r²SCAN predicts that an O atom (neighbours Ga at 1.82 Å (which has 4 O), Ga at 1.92 Å (5 O), Ga at 1.93 Å (6 O); 2.81 Å from the defect) at an O vacancy (charge +1; the missing O was bonded to 3 Ga; nearest metals Ga at 1.9 Å, Ga at 2.0 Å, Ga at 2.2 Å, Ga at 3.1 Å and Ga at 3.3 Å) in amorphous Ga2O3 (remark: a learned potential made the glass; this form is never the stable one in HSE06) has a local s spin magnetization inside the PAW sphere of 0.005 electrons and an atomic p spin population (PAW sphere) of 0.042 electrons. scalar-relativistic MP2 predicts that an isolated neutral Mn–Xe atom pair (zero of energy at infinitely separated atoms, lowest electronic state obtained) (remark: not checked against measurements) has a pair interaction energy at an interatomic distance of 0.45 Å of 2890.4 eV, a pair interaction energy at an interatomic distance of 0.5 Å of 2083.7 eV, a pair interaction energy at an interatomic distance of 0.6 Å of 1125.9 eV, a pair interaction energy at an interatomic distance of 0.7 Å of 660.4 eV, a pair interaction energy at an interatomic distance of 0.8 Å of 413.0 eV and a pair interaction energy at an interatomic distance of 0.9 Å of 266.4 eV. harmonic transition-state theory on RPBE//rev-vdW-DF2 gives the elementary step cyclo[CH2CH2CH2CH2CH]* → cyclo[CH2CH2CH2CHCH]* + H* over Si-terminated PtSi(011) (lattice parameters b < a < c) a log10 of the forward rate constant in s⁻¹ at 200 °C of 1.7, a log10 of the forward rate constant in s⁻¹ at 300 °C of 3.7, a log10 of the forward rate constant in s⁻¹ at 400 °C of 5.1 and a log10 of the reverse rate coefficient in s⁻¹ per surface site at 300 °C, for unit coverages of the reacting species of 1.6. GGA-PBEsol predicts that rutile TiO2 with 4 Al for Ti and 2 O vacancies in 12 formula units (one quasi-random cell, stress-free, space group Pm, the ideal rutile cell's axes a ≤ b) (remark: not checked against measurements; undoped rutile TiO2 comes out much too soft; includes local shifts around the defects) has an average Ti polar off-centering along a of 0.019 angstrom, a mean Ti polar displacement along the b axis of 0.019 angstrom, a mean Ti polar displacement along the c axis of 0.045 angstrom and a point-charge polarization with formal ionic charges of 4.8 μC/cm2. HSE gives the (Al_Si + Pt_Si) complex in Si (charge 0, spin 1/2, about C1 symmetry, nucleus: Pt with 3 Si at 2.34 to 2.35 Å and 1 Al at 2.44 Å, part of the defect, 2.35 Å from the atom with the most spin) (remark: transition-metal guests' couplings missed their lab check; the orbital term is left out, and may be large) an anisotropic ¹⁹⁵Pt hyperfine coupling constant b (A∥ = a + 2b) of 270 MHz. ωB97X-D3(BJ) predicts that the homogeneous gas-phase silylation step TiI4 + SiH2Cl2 → Ti(SiHCl2)I3 + HI has a r(Ti–Si) for the bond formed in the first product of 2.49 angstrom, a Ti–Si Mayer bond order in the first product (new bond) of 0.91, a Hirshfeld atomic charge of titanium in product 1 of 0.18 e, a H–I internuclear separation for the new bond in the second-listed product of 1.61 angstrom and a Mayer bond order between the newly bonded H and I atoms in the second product of 0.99. r²SCAN+rVV10 gives the reaction RuO4 → RuO3* + O* at a full inhibitor layer of iodoethane (bound by EtI → C2H5* + I*; 2.7 per nm²), less one molecule per cell, on clean Cu(111) (simulation cell cross-section 1.48 nm²) (remark: not checked against measurements) a saddle-point energy relative to the isolated reactants of -3.06 eV, an activation barrier relative to the adsorbed state of 0.68 eV, a ΔETS, inhibited minus uninhibited surface, each at its best site of -0.25 eV and a ΔE_rxn (separated reactants → adsorbed products) of -3.26 eV. rev-vdW-DF2 gives an adlayer of CN on Si-terminated HfSi(210) (axes b < c < a) (1.07 nm² cell) (remark: not checked against measurements; the surface itself rearranges; at best metastable in rev-vdW-DF2) an E_f/adsorbate (mean) at 9.4 per nm², gas references CH4, NH3 and H2 of 2.58 eV. rev-vdW-DF2 gives an adlayer of atomic C on Al/Ru-terminated RuAl(110) (1.01 nm² cell) (remark: not checked against measurements; the surface itself rearranges; at best metastable in rev-vdW-DF2) an average formation energy per adsorbate with respect to CH4 and H2 gases, 11.8 adsorbates/nm² of 2.50 eV. LAK on r²SCAN geometries gives an O atom (bonded to 1 In, 1 Ga and 1 Zn at 1.85 to 2.06 Å) in amorphous In-Ga-Zn oxide (In:Ga:Zn = 10:1:1) (defect-free, quenched sample 4) (remark: such values missed their lab check; a learned potential made the glass) a ¹⁷O QCC (C_Q) of 5.22 MHz. LAK on r²SCAN geometries gives an O atom (bonded to 4 Zn; 3.61 Å from the defect) at an O vacancy (charge 0; the missing O was bonded to 1 In, 1 Ga and 2 Zn; nearest metals Ga at 1.7 Å, Zn at 1.9 Å, Zn at 2.0 Å, In at 2.9 Å and Ga at 3.2 Å) in a-InGaZnO (In:Ga:Zn = 4:2:3) (remark: such values missed their lab check; a learned potential made the glass) a ¹⁷O QCC (C_Q) of -1.51 MHz. optB88-vdW//rev-vdW-DF2 gives CH2OH/RuSi(110) (CsCl-type, Ru/Si-terminated) (remark: the same calculation in rev-vdW-DF2 missed its lab check) a formation energy referenced to gas-phase CH4, H2O and H2 of 1.32 eV. B2GP-PLYP-D3(BJ)//ωB97X-D3(BJ) gives gaseous Ni(O2CH)2 (name: bis(formato)nickel) (remark: not checked against measurements; a ground state's spin is unsure) a vertical electron affinity EA_v of 1.54 eV and an AEA of 2.34 eV. r²SCAN+rVV10 gives the removal of one surface atom as SiF4(g) on F-exchanged β-Si3N4(0001) (initially 6.0 NH2 and 6.0 NH per nm², 6.0 NH2 per nm² replaced by F) (1.50 nm^2 surface supercell) (remark: not checked against measurements; an upper bound) a removal energy at the easiest site found, with any ligands taken from the surface of 8.90 eV. transition-state theory on rev-vdW-DF2//r²SCAN+rVV10 predicts that the reaction MoCl5 → MoCl4* + Cl* at a full inhibitor layer of (dimethylamino)trimethylsilane (bound by SiMe3(NMe2) + H* → SiC3H9* + C2H7N; 3.4 per nm²), less one molecule per cell, on a-TiO2 with an OH site density of 4.1 sites/nm² (A = 1.46 nm², P = 10 Pa) (remark: not checked against measurements; from a constrained structure, not a true saddle; one patch of a glass that a learned potential made; with estimated vibrations) has a log10 of the rate constant from the adsorbed state in s⁻¹ at 400 °C of 11.4. r²SCAN on r²SCAN+rVV10 geometries gives a surface Ni atom (bonded to 4 Si, and to Br of the adsorbate; 0.2 Å above the adsorbate-free surface's top heavy atom) beside reacted SiBr4 (split into Br3Si (on Ni and Si) and Br (on Si)) on bare (010) surface of NiSi (space group Pnma, b < a and b < c) (coverage = 0.89/nm2) (remark: the thin slab distorts; the surface is metastable, as it has a lower form; other products may be lower) a Bader charge on Ni in the ground state of -0.40 e and a Ni Bader charge (core-hole state, incl. hole charge) of -0.02 e. ωB97M-V//ωB97X-D3(BJ) predicts that gaseous Pd(O2CH)2 (name: bis(formato)palladium) has a contribution of palladium 4d atomic orbitals to the molecular orbital that loses an electron on vertical ionization of 74 %, a contribution of oxygen 2p atomic orbitals to the molecular orbital that loses an electron on vertical ionization of 17 % and an RMS radius of the orbital vacated by vertical ionization of 1.3 angstrom. r²SCAN+rVV10 gives In/Ta co-doped tetragonal ZrO2 (P42/nmc) with 12.5% In and 12.5% Ta on the cation sites (σ = 0, single SQS configuration, Zr24In4Ta4O64) (remark: not checked against measurements) a min(apc, bpc, cpc) of 5.078 angstrom, a median of the three pseudocubic lattice parameters of 5.085 angstrom and a largest pseudocubic lattice parameter of 5.246 angstrom. RPBE gives a regular B-N bond near the interface of h-BN on monolayer WSe2 (1.9 Å into the h-BN from interface 1, total charge 0, reaction: among the atoms of B-N + H2, a step that breaks H-H and forms B-H and N-H) (remark: one path at one site in one model; may include a change elsewhere in the stack; not checked against measurements) an energy change of the reaction (products minus reactants) of 1.27 eV. rev-vdW-DF2 predicts that an adlayer of dmbd on Ru(10-15) (1.35 nm² cell, dmbd: 2,3-dimethylbutadiene) (remark: not checked against measurements) has a ΔE_ads per adsorbate (mean, 0.7 nm^-2, negative = exothermic) of -3.17 eV, a ΔE_ads per adsorbate (mean, 1.5 nm^-2, negative = exothermic) of -3.04 eV, a ΔE_ads per adsorbate (mean, 2.2 nm^-2, negative = exothermic) of -2.58 eV and a ΔE_ads per adsorbate (mean, 3.0 nm^-2, negative = exothermic) of -2.30 eV. HSE06 on r²SCAN geometries gives an In atom (bonded to 7 O; to 6 O without the defect; 3.65 Å from the defect) at an O vacancy (charge 0; the missing O was bonded to 2 Ga and 1 Zn; nearest metals Ga at 1.4 Å, Zn at 1.4 Å, Ga at 2.1 Å, Zn at 3.5 Å and Zn at 3.6 Å) in a-InGaZnO4 (cooling rate 3 K/ps) (remark: such values missed their lab check, which had only other elements; a learned potential made the glass) a C_Q (e²qQ/h) of ¹¹⁵In of -77 MHz. RPBE-D3//r²SCAN+rVV10 gives ZrCl4 adsorbed on hydroxylated α-Al2O3(0001) with 15.3 × 10¹⁴ bridging OH per cm² (molecular adsorption, coverage 0.73 nm⁻²) (remark: not checked against measurements) an E_ads (negative for stable adsorption) of -2.28 eV. r²SCAN with HSE06 band edges predicts that the point defect Au_Ge in Ge (remark: an unsure finite-size correction; spin-orbit coupling matters here, and is left out; less sure for a partly filled d or f shell; this method missed its lab check) has a (0/1-) defect level above the top of the valence band of 0.35 eV and a (0/1-) defect level below the bottom of the conduction band of 0.41 eV. Measurements on Ge (Fd-3m) find a defect level above the valence band of 0.15 eV (for Au, acceptor, Au- ion) and a defect level below the conduction band of 0.2 eV (for Au, acceptor). rev-vdW-DF2 gives Zn(C2H5)* + H* → Zn* + C2H6* on the Ni(111) surface (remark: this method missed its lab check) an activation barrier with respect to the separately adsorbed reactants of 1.41 eV.